PbTe₃Zn₂ (space group Imm2) by HSE06 hybrid DFT -> V/N 34 Å³ per atom
Lu₄N₂SSn (space group P6̄m2) by PET-MAD-S 1.6 (machine-learned potential) -> V/N 18 Å³ per atom
Sb₂TeY₃ (space group P3̄m1) by HSE06 hybrid DFT -> V/N 29 Å³ per atom
SbTaTi (space group I4/mmm) by SevenNet-0 (machine-learned potential) -> V/N 20 Å³ per atom
AsIn₅N₂P₂ (space group Imm2) by DFT-LDA -> V/N 21 Å³ per atom
GeSi₂Sn (space group Fmm2), uniaxial strain ∥ [001]: +0.5% by PBE0 -> V/N 25 Å³ per atom
AuBiCu₂Se₄ (space group I4̄2m) by DFT (PBEsol) -> V/N 24 Å³ per atom
BeCdSeTe (space group Pmm2) by DFT-LDA -> V/N 24 Å³ per atom